Computed values

[RPBE ΔSCF on r2SCAN+rVV10 geometries] bare Co(0001), surface Co atom (bonded to 9 Co, and to C of the adsorbate; 0.1 Å above the adsorbate-free surface's top heavy atom; one of 3 alike) beside reacted AlMe2Cl (split into CH3Al (on Co), CH3 (on Co) and Cl (on Co)), coverage 1.19 per nm² (remark: its lab check passed, but had no case like this; other products may be lower; about the mean of a spin-split line): XPS chemical shift of Co 2p3/2 from the substrate component = -0.12 eV
[r2SCAN ΔSCF] C in Fd-3m, substitutional arsenic impurity neighboring a substitutional oxygen impurity, charge +1, atom: As with 1 O at 1.77 Å and 4 C at 1.78 to 2.20 Å, part of the defect (remark: such values missed their lab check): As 3d binding energy minus that of arsenic substituting for carbon in charge state +1 = -0.18 eV, initial-state contribution to the As 3d core-level shift relative to substitutional As on the C site in charge state +1 = 0.17 eV, final-state contribution to the As 3d core-level shift relative to As on the C site in charge state +1 = -0.35 eV
[DD-PBE0 on HSE06 geometries] HfZrO4 in Pc, hafnium-site gallium, spin-1/2 center of approximate C1 symmetry in the -2 charge state, polar o-phase, Hf and Zr ordered on alternate (001) planes (remark: this charge is never the stable one): net unpaired spin on all gallium atoms combined = 0.48 electrons, net unpaired spin on all hafnium atoms combined = 0.04 electrons, net unpaired spin on all oxygen atoms combined = 0.39 electrons, net unpaired spin on all zirconium atoms combined = 0.09 electrons
[r2SCAN+rVV10] perovskite cell of 4 SrTiO3 units with co-substitution of 1 Sr by La and 1 Ti by Al, most stable configuration found, (001)-oriented film pseudomorphic on SrRuO3, P1 symmetry (remark: not checked against measurements; for one orientation of the dopants): computed bandgap = 2.32 eV
[r2SCAN+rVV10] Y-doped layered hexagonal GaN (33.3% of cation sites, layers held flat), in-plane lattice fixed to that of wurtzite (0001) at +1% biaxial strain, one Ga32Y16N48 special quasirandom structure: ECN(Ga) = 3.3, average bond length of Ga = 1.914 angstrom, ECN(Y) = 4.3, average bond length of Y = 2.222 angstrom, ECN(N) = 3.0, average bond length of N = 1.963 angstrom
[HSE06] rutile SnO2 in P4_2/mnm, oxygen-site carbon, ground-state structure at each charge state q (remark: not checked against measurements): formation energy relative to the unstrained crystal at -1.5% hydrostatic volume strain, charge +2, Fermi energy at the valence band edge = 111 meV, formation energy relative to the unstrained crystal at +1.5% hydrostatic volume strain, charge +2, Fermi energy at the valence band edge = -124 meV, formation energy at -2% (001) biaxial strain relative to the unstrained crystal, charge state +2, Fermi level at the valence band maximum = -84 meV, formation energy at +2% (001) biaxial strain relative to the unstrained crystal, charge state +2, Fermi level at the valence band maximum = -16 meV, change in defect formation energy at -1% strain under uniaxial stress along [100] for charge state +2, most favorable orientation, Fermi level at the VBM = -43 meV, change in defect formation energy at +1% strain under uniaxial stress along [100] for charge state +2, most favorable orientation, Fermi level at the VBM = -36 meV
[r2SCAN-D4//ωB97X-D3(BJ)] the gas-phase oxidative addition Ru(tmm)(CO)2 + SiH2Cl2 → Ru(SiH2Cl)(tmm)Cl(CO)2, tmm: trimethylenemethane (remark: the same calculation in ωB97M-V missed its lab check on transition metals' reaction enthalpies): ΔH_r(T = 298 K) = -27.7 kJ/mol
[rev-vdW-DF2] Ge in place of one N atom in the top plane of the N-terminated ε-TaN(10-11) surface, Ge moves off-site on relaxation (remark: this method missed its lab check on pure metals; metastable, as the impurity lies lower away from the site): substitution energy (Ge taken from solid Ge, N returned to gaseous NH3 minus 3/2 H2) = 1.46 eV, energy of segregation from the corresponding site 4.8 Å deep to this site (negative if favorable) = -4.96 eV
[ωB97M-V without VV10//ωB97X-D3(BJ)] gaseous GeCl2(OH2), name: aquadichlorogermanium (remark: not checked against measurements): orientationally averaged static electronic polarizability = 10.5 Å^3
[HSE06 ΔSCF on r2SCAN+rVV10 geometries] hydroxylated monoclinic HfO2(-111), with 2.3 terminal OH and 2.3 bridging OH per nm², surface Hf atom (bonded to 6 O, and to N of the adsorbate; 1.8 Å below the adsorbate-free surface's top heavy atom; one of 2 alike) beside the adsorbed product of the step O-Hf(NMe2)3* + O3 → O-Hf(NMe2)2(NMeCH2-OOOH)* (earlier: Hf(NMe2)4 binds at O-H and loses NMe2 as HNMe2), coverage 0.76 per nm² (remark: its lab check passed, but had no case like this; its calibration, in a metal, may not carry over; the product may have lower forms; less sure for a transition metal in a compound): binding energy E_b of the hafnium 4f7/2 level with respect to the vacuum level of the surface without adsorbates (calibrated to one measured line) = 21.37 eV
[r2SCAN+rVV10] one Al atom on free-standing monolayer 1H-MoS2 with one S vacancy in the upper face, at 6% biaxial tension, at the transition state for passing through: deformation energy, E_def, of the 2D sheet = 2.35 eV
[PBE0-D3(BJ)//ωB97X-D3(BJ)] the gas-phase dissociative ionization e⁻ + In(NMe2)2 → In(NMe2)⁺ + NMe2 + 2 e⁻ (remark: not checked against measurements): thermochemical threshold E_th(0 K) = 7.34 eV
[B3LYP-D4/C-PCM] the aqueous cleavage of the V-O bond of VO(OH)2-OVO(OH)2 (a cluster model of V2O5) by H3PO4, 3 further explicit waters, etchant at 1 mol/L, a path on which the metal first binds the new group (remark: this method missed its lab check; the metal has fewer neighbors than in many solids, so may react far more easily than its film; the metal may hold too few waters; ωB97M-V's barriers on metals are below measured ones; forms with a further bridge, which can be much lower, were left out): free energy rise between the two structures that determine the ωB97M-V barrier (25 °C) = 35.7 kJ/mol
[r²SCAN] In-Ga-Zn oxide (amorphous, 2:2:1 metal atomic ratio), O atom (bonded to 2 In and 1 Ga; to 3 In and 1 Ga without the defect; 3.47 Å from the defect) at interstitial H (charge +1; as a hydroxyl; nearest metals In at 2.6 Å, In at 2.8 Å, In at 2.9 Å, In at 3.0 Å and Ga at 3.1 Å) (remark: such values missed their lab check; a learned potential made the glass): ¹⁷O quadrupole coupling C_Q (eQV_zz/h) = 4.81 MHz, asymmetry parameter of the nuclear quadrupole interaction = 0.46
[harmonic transition-state theory on r2SCAN+rVV10//rev-vdW-DF2] the reaction OSiO* → SiO* + O* on Si-terminated tetragonal WSi2(112) (remark: the same calculation in rev-vdW-DF2 missed its lab check on barriers; the surface itself rearranges): lg(k_fwd/s⁻¹) at 200 °C = 2.8, lg(k_fwd/s⁻¹) at 300 °C = 4.6, lg(k_fwd/s⁻¹) at 400 °C = 5.9, log10 of the reverse rate constant in s⁻¹ at 300 °C, per site at unit coverages = 10.8
[scalar-relativistic ωB97M-V] an isolated pair of neutral K and Ag atoms, lowest electronic state found, relative to the separate atoms (remark: not checked against measurements): interatomic potential at 1.2 Å = 54.59 eV, interatomic potential at 1.3 Å = 36.43 eV, interatomic potential at 1.4 Å = 24.29 eV, interatomic potential at 1.5 Å = 16.15 eV, interatomic potential at 1.6 Å = 10.70 eV, interatomic potential at 1.8 Å = 4.525 eV
[HSE06] Si2N2O in Cmc21, In migration by the interstitial mechanism, path: the lowest for long-range travel along one line, charge +1 (remark: not checked against measurements): migration barrier = 0.81 eV, volume of migration, defined as +∂E_m/∂p = 1.7 Å^3, strain derivative of the migration barrier for biaxial strain in the (001) plane (tensile positive) = -48 meV/%, change in migration barrier per unit tensile strain, uniaxial stress along [100] = 14 meV/%
[one-shot HSE06 on r2SCAN+rVV10 orbitals and geometries] a free-standing (101) film of 6 cation layers cut from tetragonal (P42/nmc) ZrO2, indexed on a 3.6 × 3.6 × 5.2 Å cell, bare, doped with 1 Ge for Zr per 45 Å² cell, dopants in the second cation layer (remark: not checked against measurements): Ge solution energy with rutile GeO2 as reactant and monoclinic ZrO2 as product = 0.157 eV per Ge
[r2SCAN with semicore states] amorphous Ga2O3, Ga atom (bonded to 4 O at 1.81 to 1.93 Å) (the lower in coupling of 2 such), defect-free, quenched sample 2 (remark: such values missed their lab check; a learned potential made the glass; the sign means little, as η is near 1): C_Q(⁷¹Ga) = -21.9 MHz
[PBEsol on r2SCAN+rVV10 geometries] rutile-structured TiO2 with 2 gallium substituted for titanium and 1 missing oxygen atom per 8 formula units, pseudomorphic (110) film on MoO2, lowest-energy arrangement identified, space group P1, parent rutile axes, a ≤ b (remark: this method missed its lab check; for one orientation of the dopants): electronic contribution to the permittivity along a = 5.49, optical dielectric constant along the b axis = 5.50, optical-frequency dielectric constant for E ∥ c = 6.53
[r²SCAN] V_O in Ru(0001)/a-HfO2/Ru(0001), in amorphous HfO2, 7.5 Å from the outermost electrode layer at interface 1, site with 3 Hf nearest neighbours, areal density 10.5×10¹³ cm⁻² (remark: one site in one model; the defect moves or rebonds away from this site): q at E_F of the electrode = 2 e, change in the electrode's Bader electron count caused by the defect = 0.76, smallest Hf-Hf separation across the vacancy = 3.60 angstrom
[CCSD(T)//ωB97X-D3(BJ)] gaseous S(O)H2, name: dihydridooxosulfur (remark: not checked against measurements): adiabatic ionization energy (AIE) = 10.07 eV, adiabatic electron affinity (anion is a weakly bound complex of fragments) = 0.82 eV, VDE of the anionic complex of weakly interacting fragments = 3.06 eV
[LDA] polar orthorhombic (Pca21) Hf0.75Zr0.25O2 with Ga on 6.25% of the cation sites and compensating vacancies on 1.56% of the O sites, stress-free, one quasi-random Hf23Zr7Ga2O63 cell (remark: not checked against measurements): unit-cell dimension a = 5.181 angstrom, b-axis length = 4.975 angstrom, lattice constant c = 5.004 angstrom
[transition-state theory on rev-vdW-DF2//r2SCAN+rVV10] pristine Ru(0001), reaction HfCl4 → HfCl3* + Cl* at a full inhibitor layer of 1,2,4-triazole (bound by triazole → C2H3N3*; 3.8 per nm²), less one molecule per cell,, 1.57 nm² slab cell, gas phase at 10 Pa (remark: not checked against measurements; an unconfirmed saddle; the inhibitors move aside, over an unknown barrier; with estimated vibrations): log10 of the net turnover frequency in s⁻¹ at 150 °C, neglecting competing reactions = 4.0, log10 of the net turnover frequency in s⁻¹ at 250 °C, neglecting competing reactions = 3.6, log10 of the net turnover frequency in s⁻¹ at 350 °C, neglecting competing reactions = 3.2